DFT results

Within HSE06 ΔSCF on r²SCAN geometries, a Sn-for-In substitution in InGaZnO4 (IGZO) (P2/m) (Ga and Zn ordered in rows, charge +1, on the In site with 6 O at 2.17 to 2.23 Å, atom: O with 1 Zn at 2.02 Å, 1 Sn at 2.08 Å and 2 In at 2.20 to 2.21 Å, 2.1 Å from the defect) (remark: such values missed their lab check) is found to have an oxygen 1s core-electron binding energy minus its value at the same site in the defect-free lattice of 0.71 eV and an O 1s BE shift referenced to the mean over O sites in the pristine host of 0.47 eV.